Within B2GP-PLYP-D3(BJ)//ωB97X-D3(BJ), the gas-phase dissociative ionization e⁻ + MgH(tBu) → Mg(tBu) + H⁺ + 2 e⁻ (remark: not checked against measurements) is found to have a thermochemical threshold energy at 0 K of 16.32 eV. the gas-phase dissociative ionization e⁻ + SiMe2(NCO) → SiMe(NCO)⁺ + CH3 + 2 e⁻ was studied in r2SCAN-D4//ωB97X-D3(BJ) (remark: not checked against measurements), where its thermochemical threshold energy at 0 K equals 10.55 eV. gaseous SO2F (name: fluorodioxosulfur) was studied in r2SCAN-D4//ωB97X-D3(BJ) (remark: this method's mean absolute error is over its lab check's limit), where its adiabatic electron affinity equals 3.58 eV. Within PBEsol ΔSCF on r2SCAN+rVV10 geometries, a surface O atom (bonded to H and Hf, and to In of the adsorbate; 0.1 Å above the adsorbate-free surface's top heavy atom) beside intact adsorbed InMe3 on hydroxylated monoclinic HfO2(-111), with 2.3 terminal OH and 2.3 bridging OH per nm² (coverage 0.76 per nm²) (remark: its lab check passed, but had no case like this) is found to have a core-level O 1s binding energy (from the vacuum level of the adsorbate-free surface, calibrated to one measured line) of 536.44 eV and a core-level O 1s binding-energy shift (relative to the substrate's own line) of 1.10 eV. Within RPBE on PBEsol geometries, substitutional Mn (W site) at the 1/2⟨111⟩ dislocation of screw character in cubic W in Im-3m, cubic (dislocation with b = 1/2⟨111⟩ lying along ⟨111⟩, defect–image distance 8.2 Å along the line) (remark: the same calculation in r2SCAN missed its lab check) is found to have a binding energy to the dislocation (positive if they attract) of 0.46 eV. Al replacing Si adjacent to a H interstitial defect in sinoite (Si2N2O) (charge +1, spin 1/2, about C1 symmetry, nucleus: H with 1 N at 1.03 Å, part of the defect, 3.11 Å from the atom with the most spin) was studied in HSE06, where its principal ¹H hyperfine value (smallest in size) equals -2.04 MHz, its principal ¹H hyperfine value (middle in size) equals -2.22 MHz and its principal ¹H hyperfine value (largest in size) equals 3.26 MHz. Within r2SCAN+rVV10, a tetragonal PbTiO3(001) film (space group P4mm) between two short-circuited RuO2-terminated SrRuO3(001) electrodes (17-cation-layer film, PbO termination, biaxial epitaxial strain of -1%, SrRuO3 (cubic perovskite) strained to the film lattice, abrupt monodomain model, polarization pointing from the first layer to the last) (remark: not checked against measurements) is found to have an out-of-plane polar cation-anion offset in cation plane 1 of 0.37 Å, an out-of-plane polar cation-anion offset in cation plane 2 of 0.30 Å, an out-of-plane polar cation-anion offset in cation plane 3 of 0.38 Å, an out-of-plane polar cation-anion offset in cation plane 4 of 0.31 Å, an out-of-plane polar cation-anion offset in cation plane 5 of 0.38 Å and an out-of-plane polar cation-anion offset in cation plane 6 of 0.31 Å. Within PBE0-D3(BJ) on r2SCAN+rVV10 geometries, one CO2 molecule in organosilicate glass (SiCOH) with CH3/Si = 1 (Si22C22O33H66 model) (at the minimum-energy site of one simulation cell, centre 2.42 Å from the closest atom of the guest-free glass, closest contact O···H = 2.48 Å) (remark: not checked against measurements; the glass is a bond-switching model) is found to have a solution energy (from the free gas, negative if bound) of -0.33 eV. Within ωB97X-D3(BJ), gaseous Mg(NH2) (name: amidomagnesium) is found to have a harmonic wavenumber (mode 1 of 6 in ascending order) of 301 cm-1, a harmonic wavenumber (mode 2 of 6 in ascending order) of 471 cm-1, a harmonic wavenumber (mode 3 of 6 in ascending order) of 678 cm-1, a harmonic wavenumber (mode 4 of 6 in ascending order) of 1559 cm-1, a harmonic wavenumber (mode 5 of 6 in ascending order) of 3574 cm-1 and a harmonic wavenumber (mode 6 of 6 in ascending order) of 3653 cm-1. Within harmonic transition-state theory on r2SCAN+rVV10//rev-vdW-DF2, the reaction NH2* + O* → NH* + OH* on Si-terminated PtSi(011) (axes b < a < c) (remark: the same calculation in rev-vdW-DF2 missed its lab check on barriers; the surface itself rearranges) is found to have a log10 of the forward rate constant in s⁻¹ (200 °C, per site at unit coverages) of 8.4, a log10 of the forward rate constant in s⁻¹ (300 °C, per site at unit coverages) of 9.1, a log10 of the forward rate constant in s⁻¹ (400 °C, per site at unit coverages) of 9.6 and a log10 of the backward rate constant in s⁻¹ (300 °C, per site at unit coverages) of 12.0. CsGa7 in R-3m (r2SCAN structure) was studied in HSE06, where its mean Fermi velocity equals 6.65 ×10⁵ m/s. Within HSE06, an O atom (bonded to 1 Si at 1.61 Å and 2 Hf at 2.10 to 2.55 Å; 1.0 Å into the amorphous HfO2 from the SiO2/HfO2 interface nearest the channel's upper face) in a stack of Si(001)-supported HfO2/SiO2 containing La dopants (remark: one small model of the interface) is found to have an intrinsic-atomic-orbital (IAO) charge of O (ground state) of -0.89 e.